DFT results

According to revPBE, a neutral Al-on-As antisite in Al4P3As in Amm2 (under -1% of biaxial strain in the (001) plane, 32-atom cell, from the pure elements) (remark: doubtful: it includes the strain energy of another functional's geometry) has an energy of formation of 3.70 eV.

At the SevenNet-0 (machine-learned potential) level, the (101) surface of ThCr2Si2-type SrCo2P2 in I4/mmm (7.1 Å film) shows a surface energy γ of 0.81 J m⁻².

At the LDA level, a neutral Li vacancy (site 3 of 3) in layered Li2MnO3 in No. 12 (36-atom cell) (remark: doubtful) shows a net magnetic moment of the simulation cell (spin only) of 0.287 Bohr magnetons and a maximum local spin moment of 2.454 Bohr magnetons.

At the HSE06@PBE level, Na3Ag2Cl5 in No. 12 shows a theoretical maximum gap around the Fermi energy of 4.147 eV and a theoretical HOMO-LUMO gap of 4.147 eV.

At the r2SCAN level, Pb3Sn2Se2S3 in No. 12 shows a formation enthalpy of -0.56 eV/atom.

At the PBE level, a neutral Ru vacancy in L12 NbRu3 (32-atom cell) shows an average outward displacement of the defect's nearest neighbors of -0.015 Å and a maximum atomic displacement in the host lattice of 0.040 Å.

At the r2SCAN level, ordered Sn0.5Ge0.5Se in No. 36 shows a length of lattice vector a of 5.872 Å, a b-axis lattice constant of 5.942 Å, a c-axis length of 11.97 Å, a mass density of 5.556 g cm⁻³, a mean nearest-neighbor separation of 2.643 Å and a shortest interatomic distance of 2.571 Å.

According to PBE, an ordered Hf0.5Ti0.5C(11-20) slab in No. 166 (8.0 Å film) has a surface energy γ of 3.47 J m⁻².

According to SevenNet-l3i5 (machine-learned potential), a neutral Ti vacancy in ilmenite-type zinc metatitanate (40-atom cell, from the pure elements) has an energy of formation of 13.35 eV.

According to PET-OMat-S (machine-learned potential), TiCo6Ge6 in No. 191 has a volume of 13.0 Å³ per atom.

According to PBE, Se incorporated on the As sublattice (site 8 of 8) in Sc3B5As8 in No. 6 (1 in 16) has a near-Fermi-level density of states (DOS, window half-width ≈ 0.4 eV) of 0.285 states/eV per atom.

At the HSE06 level, a GeSi2N4(100) slab in No. 11 (13.5 Å film) shows a theoretical min. direct gap of 2.774 eV.